First-principles data

1. monoclinic hafnium dioxide [P2_1/c], Lu_Hf-Zr_Hf pair, charge -1, atom: Lu with 7 O at 2.15 to 2.33 Å, part of the defect: PBEsol ΔSCF on r²SCAN geometries (remark: such values missed their lab check, which had only other elements) core-level Lu 4d binding-energy shift (relative to Lu on Hf's site at charge -1) 0.03 eV